Calculations on Zr in siliceous MER zeolite containing 2 Ge with PBE-D3 yield a CH3CN binding energy of 89.8 kJ mol⁻¹, a calculated density of 2.08 g/cm3 and a pore limiting diameter of 2.1 Å.